DFT results

crystal, case, theory, remark, vibrational frequency in the harmonic approximation [cm^-1], 0→1 transition wavenumber (Morse oscillator estimate) [cm^-1], "harmonic freq. (deuterated, H → D) [cm^-1]"
hydroxylated (101) face of α-cristobalite SiO2 with 4.9 OH nm⁻² present as single silanols, "band of the O-H stretch of OH bonded to Hf (the highest in wavenumber of 3 such; one mode per cell) at the reacting site before the step Hf-O-H* + AlMe3 → Hf-O-AlMe2* + CH4 (earlier: HfCl4 binds at O-H and loses Cl as HCl, then H2O replaces the grafted group's Cl with OH, releasing HCl (three times)), A_cell = 1.6 nm²", r2SCAN+rVV10, such values missed their lab check in r2SCAN+rVV10, 3928, 3743, 2864